Simulation summary

| Compound | Symmetry | Case | Functional | Remark | Formation energy [eV/atom] |
|---|---|---|---|---|---|
| hexagonal Zr4GeC2Se | P-6m2, no. 187 | - | LDA | doubtful: it includes the strain energy of another functional's geometry | -1.1 |
| triclinic In4Rb4As3P | P1, no. 1 | - | LDA | doubtful: it includes the strain energy of another functional's geometry | -0.4 |
| orthorhombic RuLaC2 | Amm2, no. 38 | - | RPA@r2SCAN | - | -0.1 |
| cubic Zn4RuLa | F-43m, no. 216 | - | r²SCAN | - | -0.2 |
| tetragonal Ga6NiLi | P4/mmm, no. 123 | - | HSE06 | - | -0.2 |
| Hf2Co3Ge | P63/mmc | - | r²SCAN | doubtful: it includes the strain energy of another functional's geometry | -0.4 |
| tetragonal NiPt6Os | P4/mmm, no. 123 | - | HSE06 | doubtful: it includes the strain energy of another functional's geometry | 0.0 |
| tetragonal Ni9PdCo2 | P4/mmm, no. 123 | - | r²SCAN | - | 0.0 |
| TaW4ZrN6 | P-6m2 | - | WC | doubtful: it includes the strain energy of another functional's geometry | -0.9 |
| tetragonal Ge2OF2 | P42/nmc, no. 137 | - | WC | doubtful: it includes the strain energy of another functional's geometry | -1.6 |
| cubic CoNaCs2C6N6 | Fm-3m, no. 225 | - | LDA | doubtful: it includes the strain energy of another functional's geometry | -0.2 |
| trigonal In4NP2Sb | P3m1, no. 156 | 30% unlike-species pairs, P3m1 ordering | MS-PBEl | doubtful: it includes the strain energy of another functional's geometry | 0.1 |
| monoclinic Co4Pd4Si3Ge | Pm, no. 6 | - | PBEsol | - | -0.4 |
| orthorhombic C2H6ISb | Pbca, no. 61 | - | optB88-vdW | - | -0.2 |
| C16Co2F24Se8 | P-1 | - | r2SCAN+rVV10 | - | -1.1 |
| Zr4GeCdC2 | P-6m2 | - | RPA@r2SCAN | - | -0.8 |